DFT results

With DFT-r2SCAN, we obtain for a periodically ordered alloy containing 1 Si_Cu per 16 Cu lattice sites in Cu [Fm-3m] (neutral Cu15Si cell of space group Im-3m, uniaxial tension along [110], other stress components relaxed) a transverse strain (along [001], at 10% tensile strain) of -10.7 %.

Calculations on VN [Fm-3m] (stretched along [100], otherwise unconstrained) with DFT-r2SCAN (remark: in r2SCAN the structure is unstable, or nearly so, even before it's strained; run without spin, though a magnetic state lies lower at the highest stress) yield a transverse strain (along [010], at 1% tensile strain) of -0.2 %, a transverse strain (along [010], at 2.5% tensile strain) of -0.5 %, a transverse strain (along [010], at 5% tensile strain) of -0.9 %, a transverse strain (along [010], at 7.5% tensile strain) of -1.4 %, a transverse strain (along [010], at 10% tensile strain) of -1.8 % and a transverse strain (along [010], at 12.5% tensile strain) of -2.1 %.

With DFT-r2SCAN, we obtain for Pt2Si [I4/mmm] (in tension along [001], other stresses relaxed) a transverse strain (perpendicular to the load and to [100], at 15% tensile strain) of -3.6 %.

With DFT-r2SCAN, we obtain for a periodically ordered alloy containing 1 Ir_Mo per 16 Mo lattice sites in Mo [Im-3m] (Mo15Ir (Pm-3m), neutral cell, [100] uniaxial tension with lateral and shear stresses relaxed) a transverse strain (perpendicular to the load and to [010], at 12.5% tensile strain) of -3.7 %, a transverse strain (perpendicular to the load and to [010], at 13.8% tensile strain) of -4.2 % and a transverse strain (perpendicular to the load and to [010], at 15% tensile strain) of -4.8 %.

Calculations on TiSi2 [Cmcm] (C49 phase (a < c < b setting), uniaxial tensile stress along [001], all other stress components relaxed) with DFT-r2SCAN (remark: past the first instability in r2SCAN) yield a transverse strain (perpendicular to the load and to [100], at 15% tensile strain) of -2.1 %, a transverse strain (perpendicular to the load and to [100], at 17.5% tensile strain) of -2.3 %, a transverse strain (perpendicular to the load and to [100], at 20% tensile strain) of -2.5 % and a transverse strain (perpendicular to the load and to [100], at 22.5% tensile strain) of -2.6 %.

With DFT-r2SCAN, we obtain for Be [P63/mmc] (in tension along [2-1-10], other stresses relaxed) a transverse strain (perpendicular to the load and to [0001], at 13.8% tensile strain) of -3.8 % and a transverse strain (perpendicular to the load and to [0001], at 14.4% tensile strain) of -4.3 %.

Calculations on ZrAl3 [I4/mmm] (D0₂₃ structure, uniaxial tension along [100], all other stresses relaxed) with DFT-r2SCAN (remark: past the first instability in r2SCAN) yield a transverse strain (along [010], at 12.5% tensile strain) of -2.8 %, a transverse strain (along [010], at 15% tensile strain) of -3.3 %, a transverse strain (along [010], at 17.5% tensile strain) of -3.8 %, a transverse strain (along [010], at 20% tensile strain) of -4.6 % and a transverse strain (along [010], at 21.2% tensile strain) of -5.4 %.

With r2SCAN+rVV10, we obtain for Sb2Te3 [R-3m] (tetradymite structure, [10-10] tension, transverse and shear stresses relaxed) (remark: past the first instability in r2SCAN+rVV10) a transverse strain (perpendicular to the load and to [-12-10], at 7.5% tensile strain) of -3.9 %, a transverse strain (perpendicular to the load and to [-12-10], at 10% tensile strain) of -5.6 %, a transverse strain (perpendicular to the load and to [-12-10], at 11.2% tensile strain) of -6.4 %, a transverse strain (perpendicular to the load and to [-12-10], at 12.5% tensile strain) of -7.3 %, a transverse strain (perpendicular to the load and to [-12-10], at 15% tensile strain) of -9.0 % and a transverse strain (perpendicular to the load and to [-12-10], at 17.5% tensile strain) of -10.7 %.

With DFT-r2SCAN, we obtain for a periodically ordered alloy containing 1 Se_Ru per 16 Ru lattice sites in Ru [P6_3/mmc] (neutral Ru15Se cell of symmetry Pm, in tension along [0001], other stresses relaxed) (remark: run without spin, though a magnetic state lies lower at the highest stress; the cell distorts with no load, and only one orientation of that was followed) a transverse strain (along [2-1-10], at 1% tensile strain) of -0.3 %, a transverse strain (along [2-1-10], at 2.5% tensile strain) of -0.6 %, a transverse strain (along [2-1-10], at 5% tensile strain) of -1.0 %, a transverse strain (along [2-1-10], at 7.5% tensile strain) of -1.4 %, a transverse strain (along [2-1-10], at 8.8% tensile strain) of -1.6 % and a transverse strain (along [2-1-10], at 10% tensile strain) of -1.8 %.

Calculations on Mo5Si3 [I4/mcm] (structure type W5Si3, tensile axis ∥ [100], other σij = 0) with DFT-r2SCAN yield a transverse strain (along [010], at 1% tensile strain) of -0.3 %, a transverse strain (along [010], at 2.5% tensile strain) of -0.7 %, a transverse strain (along [010], at 5% tensile strain) of -1.4 %, a transverse strain (along [010], at 7.5% tensile strain) of -2.2 %, a transverse strain (along [010], at 10% tensile strain) of -2.9 % and a transverse strain (along [010], at 12.5% tensile strain) of -3.6 %.

With DFT-r2SCAN, we obtain for NbN [Fm-3m] (in compression along [110], other stresses relaxed) (remark: in r2SCAN the structure is unstable, or nearly so, even before it's strained) a transverse strain (along [001], at 7% compressive strain) of -0.3 % and a transverse strain (along [001], at 8% compressive strain) of -0.7 %.

Calculations on IrAl3 [P6_3/mmc] (structure type Na3As, tensile axis ∥ [2-1-10], other σij = 0) with DFT-r2SCAN yield a transverse strain (along [0001], at 1% tensile strain) of 0.0 % and a transverse strain (along [0001], at 2.5% tensile strain) of -0.1 %.

Calculations on Ni2Si [Pnma] (isostructural with Co2Si, axes chosen so that b < a < c, pulled parallel to [001], only the axial stress nonzero) with DFT-r2SCAN yield a transverse strain (perpendicular to the load and to [100], at 15% tensile strain) of -5.1 %, a transverse strain (perpendicular to the load and to [100], at 17.5% tensile strain) of -6.2 %, a transverse strain (perpendicular to the load and to [100], at 18.3% tensile strain) of -6.5 %, a transverse strain (perpendicular to the load and to [100], at 18.8% tensile strain) of -7.1 % and a transverse strain (perpendicular to the load and to [100], at 19.1% tensile strain) of -7.5 %.